| formula | system | functional | remark | segregation energy at the most stable site, relative to a substitutional site in bulk Mo (negative = favorable segregation) [eV] |
|---|---|---|---|---|
| Ti at a Σ = 7 (321)[-111] symmetric tilt boundary in BCC Mo | one solute atom per 0.93 nm² | PBEsol | the same calculation in r2SCAN missed its lab check | 0.04 |